Computed values

Task: estimate the DFT (r2SCAN) result for WV2Si6 (C222).
Answer: length of lattice vector a 4.580 angstrom, b-axis lattice constant 7.906 angstrom and c lattice constant 6.367 angstrom

Task: estimate the DFT (LDA) result for a sheet of CrPS3Te (C2/m) (1 layer).
Answer: maximum site-projected spin moment 2.610 μ_B

Q: What does hybrid DFT (HSE06) give for Fe4YAs2 (P42/mnm)?
A: The total magnetic moment per atom is 1.51 μ_B/atom.

Task: estimate the GW (G0W0@r²SCAN) result for Pb5SSe2Te2 (Immm).
Answer: calculated smallest direct gap 0.720 eV

Q: What does DFT (r2SCAN) give for NbPt6In (P4/mmm)?
A: The near-Fermi-level density of states (DOS, window half-width ≈ 0.4 eV) is 0.351 states/eV per atom.

Task: estimate the DFT (r2SCAN) result for NiPt5 (Pm) (remark: doubtful).
Answer: near-Fermi-level density of states (DOS, window half-width ≈ 0.4 eV) 0.882 states/eV per atom, spin polarisation near the Fermi level -12.65 % and maximum site-projected spin moment 1.238 μ_B

Q: What does DFT (PBEsol) give for Ni3C (P6322)?
A: The near-Fermi-level density of states (DOS, window half-width ≈ 0.4 eV) is 0.684 states/eV per atom.

Q: What does PBEsol+D3(BJ) give for GeSiCSn (I212121)?
A: The calculated largest spacing between adjacent energy levels near the Fermi level is 0.348 eV and the calculated highest occupied to lowest unoccupied eigenvalue gap is 0.348 eV.

Task: estimate the DFT (PBEsol) result for SrH4N2 (001) (I41/amd) (5.5 Å slab).
Answer: valence band maximum below the vacuum level 3.79 eV

Q: What does AM05 give for a substitutional hafnium impurity at the yttrium site (Hf_{Y}) in Sn9Y2Mg (P4/mmm) (substitution level 1/4) (remark: doubtful: it includes the strain energy of another functional's geometry)?
A: The substitution energy E_sub is 1.79 eV.

Task: estimate the r²SCAN+SOC result for a neutral magnesium antisite on the cadmium site (Mg_{Cd}) in CdMgTe2 (C2/m) (cell size N_atoms = 48) (remark: doubtful: the average over energy may be far from the value at the Fermi level itself, and can even change the other way).
Answer: near-Fermi-level density of states (DOS, window half-width ≈ 0.4 eV) 0.249 states/eV per atom

Task: estimate the MACE-MPA-0 (machine-learned potential) result for LaScNiP2 (P63mc).
Answer: VRH shear modulus G 59.43 GPa, E_Hill 150.3 GPa, C11 180.6 GPa, C12 76.30 GPa, C13 64.60 GPa and C33 184.8 GPa

Task: estimate the r²SCAN+D3(BJ)-ATM+SOC result for CsBr3 (11-20) (R-3m) (12.8 Å slab) (remark: doubtful: it includes the strain energy of another functional's geometry).
Answer: surface energy γ 0.14 J/m2

Q: What does PET-OMAD-S (machine-learned potential) give for the neutral palladium self-interstitial (Pd_{i}) in In5PdY3 (P31m) (27-atom simulation cell, with respect to the elemental phases)?
A: The defect formation energy is 0.45 eV.

Task: estimate the MACE-MPA-0+D3(BJ) (machine-learned potential) result for CaKSbI6 (11-20) (P312) (15.7 Å slab).
Answer: surface energy γ 0.23 J/m2

Q: What does DFT (r2SCAN) give for SnRh6Ti3Ge2 (Immm)?
A: The bulk modulus B_0 is 213 GPa.